Q: What does r²SCAN give for a (211) slab of Ti2Os4SnSi in P4/mmm?
A: The γ_surf is 2.69 J/m2.

Task: estimate the r²SCAN result for a (0001) slab of Hf2N (dihafnium nitride) in P-3m1.
Answer: γ_surf 2.42 J/m2